Computed values

| Compound | Case | Functional | Remark | log10(r_net / s⁻¹) per site at 150 °C, competing reactions neglected | log10(r_net / s⁻¹) per site at 250 °C, competing reactions neglected | log10(r_net / s⁻¹) per site at 350 °C, competing reactions neglected |
|---|---|---|---|---|---|---|
| a-SiO2 (4.1 OH/nm²) | reaction O-[C5H15N2Si]* + Hf(NMe2)4 → O-Hf(NMe2)3* + [C5H15N2Si]NMe2 (Hf(NMe2)4 = tetrakis(dimethylamido)hafnium) at a full inhibitor layer of tris(dimethylamino)(methyl)silane (bound by SiMe(NMe2)3 + H* → SiC5H15N2* + C2H7N; 1.4 per nm²), less one molecule per cell,, 1.45 nm² cell, gas at 10 Pa | transition-state theory on rev-vdW-DF2//r²SCAN+rVV10 | not checked against measurements; one patch of a glass that a learned potential made; the slab has a lower form; with estimated vibrations | -15.7 | -13.8 | -12.4 |